DFT results

adsorbate-free Ru(0001), C atom (bonded to H and 2 C; one of 2 alike) of intact adsorbed aniline, θ = 0.99 nm⁻² by RPBE ΔSCF on r2SCAN+rVV10 geometries (remark: its lab check passed, but had no case like this) → Fermi-referenced C 1s XPS binding energy calibrated to a single measured peak 284.63 eV